DFT results

r2SCAN meta-GGA gives MoGa26As27 in F-43m a calculated electronic band gap of 0.19 eV.

r2SCAN meta-GGA predicts that BaLa₂BeO₅ in P2₁/c, no. 14 has a calculated electronic band gap of 4.43 eV.